At the DFT (PBE) level, CMo2NTi2 [Imm2] shows a mean density of states in a window of roughly ±0.2 eV centred on EF of 0.843 states/eV per atom.
According to HSE06 hybrid DFT, Sc4Pd3PtSb4 [P-43m] has a theoretical E_gap of 0.39 eV.